Computed values

r2SCAN+rVV10 run on a shorted capacitor of wurtzite Al0.67Sc0.33N (0001) between Pt(111) electrodes, 8 cation planes thick, ordered alloy with zigzag chains of the rarer cation, at -2% biaxial strain, fcc Pt strained to fit the film, abrupt single-domain model, at the interface that the polarization points toward (remark: not checked against measurements) finished: interfacial Al–Pt contact density (Al in the film, Pt in the electrode) = 7.5 per nm², smallest interatomic separation between film-side Al and electrode-side Pt = 2.52 Å, mean contact distance d(Al_film–Pt_electrode) = 2.53 Å, interfacial Sc–Pt contact density (Sc in the film, Pt in the electrode) = 15.1 per nm², smallest interatomic separation between film-side Sc and electrode-side Pt = 2.70 Å, mean contact distance d(Sc_film–Pt_electrode) = 3.08 Å